DFT results

Zn₂HgBeTe₂Se₂ (P1) was studied in HSE06, where its volumetric mass density equals 6.116 g/cm³, its average nearest-neighbor distance equals 2.423 Å, its cell length a equals 5.882 Å, its b-axis length equals 5.900 Å, its unit cell dimension c equals 7.179 Å and its mean bond length between the Be site and its 4 nearest neighbours equals 2.366 Å.